The (001) surface of ZrSi2 [Cmcm] (9.2 Å film) was studied in LDA (remark: doubtful: it includes the strain energy of another functional's geometry), where its surface energy per unit area equals 1.83 J m-2.
A (11-20) surface slab of niobium mononitride (NbN) (about 7 Å thick, with V for the outermost Nb) was studied in PBEsol, where its electron spin polarization in an energy window around EF equals 14.54 %.